DFT results

compound  space group  theory  ω_p [eV]  rms Fermi velocity ⟨v_F²⟩^(1/2) [×10⁵ m/s]  product of resistivity and mean free path [×10⁻¹⁶ Ω m²]  plasma frequency along the direction where it is lowest [eV]  plasma frequency along the direction where it is highest [eV]  product of resistivity and electron mean free path along the most favourable axis [×10⁻¹⁶ Ω m²]
Y2Au4Ga5  Fmmm, orthorhombic  r²SCAN  4.21  6.63  19.6  3.79  4.61  17.2
Ti2MoPt  P4/mmm, tetragonal  r²SCAN  4.94  5.29  11.5  4.19  6.16  8.08
Tl2CeSnTe4  P2/m, monoclinic  r2SCAN+rVV10  1.54  1.60  59.3  0.82  2.08  36.1
CrNi15Zn4  P4/mmm, tetragonal  r²SCAN  3.51  2.81  14.3  2.43  3.94  11.3
Ba2Pt3AuGa4  P-4m2  r²SCAN  4.19  5.19  15.4  2.58  4.79  11.6
Na3Au2Sn4  C2/m, monoclinic  r²SCAN  3.15  6.87  36.2  1.99  4.03  21.9
InTaSe2  P-6m2, hexagonal  r²SCAN  2.45  3.84  33.2  2.33  2.52  29.3
HgSnSe  Cmme, orthorhombic  r2SCAN+rVV10  3.35  9.46  44.9  2.90  3.97  32.8
Sr2Cu4Sn3Ge  P-4m2, tetragonal  r²SCAN  5.38  7.89  13.8  4.24  5.87  11.5
Sr2CuAu6Si  R-3m, rhombohedral  r²SCAN  4.80  7.51  16.7  3.71  5.26  14.3
PdAuIn2  P-3m1, trigonal  r²SCAN  7.53  10.9  9.97  5.70  8.30  8.30
CrNi9Ga2  P4/mmm  r²SCAN  2.36  1.64  17.6  1.70  2.62  14.2